First-principles data

According to DFT-PBEsol, the band of the Si-O stretch of OH bonded to Si (mixed with the bend of OH bonded to Si; motion of the slab's own bonds; the higher in wavenumber of 2 such; 2 modes per cell) at the reacting site after the step Hf-O-H* + SiMe3(NMe2) → Hf-O-SiMe3* + HNMe2 (earlier: HfCl4 binds at O-H and loses Cl as HCl, then H2O replaces the grafted group's Cl with OH, releasing HCl (three times)) on α-cristobalite SiO2(101) with 4.9 single silanols per nm² (1.6 nm² cell) (remark: not checked against measurements; another conformer than in r2SCAN+rVV10; a dipole slope is far from the other methods'; the product may have lower forms) has an infrared intensity (per cell, field normal to the surface) of 27 km/mol.